Within harmonic transition-state theory on RPBE//rev-vdW-DF2, the reaction CH3Cl* → CH3* + Cl* on Si-terminated PtSi(011) (axes b < a < c) is found to have a log10(k_rev/s⁻¹) at 300 °C, per site at unit coverages of -15.2 and a log10 of the reactive sticking coefficient at 300 °C of -9.0.

Within harmonic transition-state theory on rev-vdW-DF2, the elementary step Al(CH3)3* + RuCl4* → Al(CH3)3Cl* + RuCl3* on Al-terminated RuAl(100) (remark: this method missed its lab check on barriers; an adsorbate has partly split; a bond is so stretched that an adsorbate may be little more than its pieces; close to its periodic image, so may depend on the cell's size; further bonds break past the saddle) is found to have a log10(k_rev/s⁻¹) at 300 °C, per site at unit coverages of 4.5.

Within harmonic transition-state theory on optB88-vdW//rev-vdW-DF2, MoI2(ads) → MoI(ads) + I(ads) on Mo(110) at a N precoverage of 10.7 nm⁻² (slab area 1.12 × 10⁻¹⁴ cm² per cell) (remark: the same calculation in rev-vdW-DF2 missed its lab check on clean surfaces' barriers; the layer rearranges into a lower form than its reference; the surface itself rearranges; the layer has a lower arrangement that the search missed; the barrier may be too high, as the path starts above the reactants' lowest state; the layer rearranges into a higher form than its reference, and a lower one may exist) is found to have a log10(k_rev/s⁻¹) at 300 °C, per site at unit coverages of -2.1.

Within harmonic transition-state theory on rev-vdW-DF2, the dissociation of Mo(NH3)(CO)3* into Mo(CO)3* and NH3* on Mo/N-terminated β-Mo2N(001) (remark: this method missed its lab check on barriers; the program warned about an electronic state) is found to have a log10(k_rev/s⁻¹) at 300 °C, per site at unit coverages of 8.3.

Within harmonic transition-state theory on rev-vdW-DF2, the reaction Al(CH3)3* + ScI3* → Al(CH3)3I* + ScI2* on Al/Sc-terminated Al3Sc(111) (remark: this method missed its lab check on barriers; an adsorbate has partly split; the saddle is only one stage's, and another may be higher; a lower minimum than the products' lies just after the saddle; DFT didn't follow the whole path) is found to have a log10(k_rev/s⁻¹) at 300 °C, per site at unit coverages of 13.1.

Within harmonic transition-state theory on rev-vdW-DF2, SiFI(a) → SiI(a) + F(a) on the Si-terminated (10-12) face of NbSi2 (remark: this method missed its lab check on barriers; a pose with a barely broken bond is lower; the surface itself rearranges) is found to have a log10(k_rev/s⁻¹) at 300 °C, per site at unit coverages of 5.7.

Within harmonic transition-state theory on RPBE//rev-vdW-DF2, the reaction WOCl4* + H* → WOCl3* + HCl* on Si-terminated tetragonal WSi2(112) (remark: the surface itself rearranges; the saddle is only one stage's, and another may be higher; a lower path, on which other bonds change too, may exist; the barrier may be far too high, as the path may not begin at the reactant's lowest pose; DFT didn't follow the whole path) is found to have a log10(k_rev/s⁻¹) at 300 °C, per site at unit coverages of 1.6.

Within harmonic transition-state theory on RPBE//rev-vdW-DF2, SiCl3CH3* dissociation into CH3* + SiCl3* on the silicon-terminated (210) surface of TiSi (b < c < a setting) (remark: a lower path, on which other bonds change too, may exist) is found to have a log10(k_rev/s⁻¹) at 300 °C, per site at unit coverages of -6.8 and a log10 of the reactive sticking coefficient at 300 °C of -26.5.